DFT results

Zn2SnO4 (P4122) with 6.25% Ga substitution for Zn (1.5×10²¹ cm⁻³), neutral dopants periodically arranged on sites of symmetry 2 with 6-fold oxygen coordination, undoped lattice constants from r2SCAN, SOC omitted
functional: TASK on r2SCAN geometries
remark: not checked against measurements; another form is close in energy, and other methods may prefer it
Fermi level position above the conduction band edge of the undoped host in the rigid-band approximation (RBA) at the same electron count: 1.286 eV
N(E_F) of the undoped host with rigid bands filled to the same electron concentration: 2.3e+21 per eV per cm³

B3 AlAs, Be–vacancy defect pair (Be_Al–Vac_As), charge +2, C3v symmetry, local vibrational mode: the highest of 2 found about its light atoms, 2-fold degenerate
functional: r²SCAN
harmonic wavenumber: 557 1/cm
ω_harm (64-site cell, 1 k-point): 561 1/cm

cleavage of SiH2I2* into SiHI2* + H* on a TaSi2(10-12) slab terminated by Si and pre-covered by 7.9 CH3 per nm², surface cell area 1.53 nm²
functional: harmonic transition-state theory on rev-vdW-DF2
remark: this method missed its lab check on clean surfaces' barriers; the layer has a lower arrangement that the search missed; the surface itself rearranges; the saddle is mainly another motion than the bond's breaking
log₁₀ of the reaction probability per gas-surface collision at 300 °C, without blocking by the layer: -6.0

monoclinic ZrO2 (space group P21/c), W on Zr's site, charge +1, spin 1/2, about C1 symmetry, nucleus: Zr with 7 O at 2.04 to 2.27 Å, 3.33 Å from the atom with the most spin
functional: r2SCAN on HSE06 geometries
remark: hardly checked against measurements for such a metal; the isotropic part lacks core polarization; in a test radical the isotropic part was over 25% off the all-electron value
axial hyperfine parameter b of ⁹¹Zr (defined by A∥ = a + 2b): -0.52 MHz